tetragonal Ag1 Al1 H6 Rb2 (I4/mmm, tetragonal) by r²SCAN → volume 14.2 Å³/atom